α-ZrSi [Pnma], dilute Cu solute by r2SCAN => enthalpy of solution of Cu -0.14 eV, E_sol(Cu) at the solubility limit 0.06 eV, volume change per Cu solute atom 0.8 Å3